DFT results

DFT-PBE predicts that scandium tantalate (P21/c) has an avg. NN distance at the Sc site (7 neighbors) of 2.297 Å. DFT-PBE gives La3ScO6 (Cm) an avg. NN distance at the Sc site (7 neighbors) of 2.548 Å.